DFT results

tetragonal ZrPdSi2 in P4/mmm, No. 123 was studied in DFT-PBE, where its lowest Γ-point phonon frequency excluding acoustic modes (imaginary reported as negative) equals 35.00 1/cm.

α-lithium aluminum oxide ((0001) biaxial strain, ε = +0.5%) was studied in PET-OMat-S (machine-learned potential), where its lowest Γ-point phonon frequency excluding acoustic modes (imaginary reported as negative) equals 222.0 1/cm.

VMoB4 in Pmmm was studied in MACE-MPA-0 (machine-learned potential), where its lowest Γ-point phonon frequency excluding acoustic modes (imaginary reported as negative) equals 165.3 1/cm.

In the lab, SnS2 (P-3m1) shows an electronic permittivity of 7.6 (in the basal plane, infrared reflectivity). 4H-tin(IV) sulfide was studied in PBE+D3(BJ), where its lowest Γ-point phonon frequency excluding acoustic modes (imaginary reported as negative) equals 31.00 1/cm and its average high-frequency dielectric constant equals 7.889.

Within MACE-MPA-0 (machine-learned potential), trigonal Mg4S3Te in P3m1, No. 156 is found to have a lowest Γ-point phonon frequency excluding acoustic modes (imaginary reported as negative) of 38.94 1/cm.

tetragonal Zr2HfSiO8 in I-4m2, No. 119 was studied in MACE-MPA-0 (machine-learned potential), where its lowest Γ-point phonon frequency excluding acoustic modes (imaginary reported as negative) equals 11.04 1/cm.

Within DFT-PBE, tetragonal HfZr3S8 in P-42m, No. 111 is found to have a lowest Γ-point phonon frequency excluding acoustic modes (imaginary reported as negative) of 23.45 1/cm.

monoclinic BaPI in Cc, No. 9 was studied in PET-OMat-S (machine-learned potential), where its lowest Γ-point phonon frequency excluding acoustic modes (imaginary reported as negative) equals 32.16 1/cm.

orthorhombic In2GaAlSb4 in Pmm2, No. 25 was studied in DFT (LDA), where its lowest Γ-point phonon frequency excluding acoustic modes (imaginary reported as negative) equals 41.76 1/cm.

Within DFT-PBE, a sheet of WMoTe4 (+2% biaxial strain in its plane) is found to have a lowest Γ-point phonon frequency excluding acoustic modes (imaginary reported as negative) of 68.28 1/cm.

Within SevenNet-l3i5 (machine-learned potential), VFePd3Ni3 in P-4m2 is found to have a lowest Γ-point phonon frequency excluding acoustic modes (imaginary reported as negative) of 68.71 1/cm.

Within MACE-MPA-0 (machine-learned potential), tetragonal PbRu2SnO6 in P4/mmm, No. 123 is found to have a lowest Γ-point phonon frequency excluding acoustic modes (imaginary reported as negative) of -133.3 1/cm.

In2GaAlO6 in R3 was studied in DFT-PBE, where its lowest Γ-point phonon frequency excluding acoustic modes (imaginary reported as negative) equals 127.0 1/cm.

Within DFT-PBE, NiAs-type molybdenum mononitride (pressure: 7.5 GPa) is found to have a lowest Γ-point phonon frequency excluding acoustic modes (imaginary reported as negative) of 156.5 1/cm.

Within Stillinger-Weber (force field), trigonal Zn3STe2 in P3m1, No. 156 is found to have a lowest Γ-point phonon frequency excluding acoustic modes (imaginary reported as negative) of 55.40 1/cm.

Within PET-MAD-S 1.6 (machine-learned potential), tetragonal Ga5N4As in I-4m2, No. 119 is found to have a lowest Γ-point phonon frequency excluding acoustic modes (imaginary reported as negative) of 70.33 1/cm.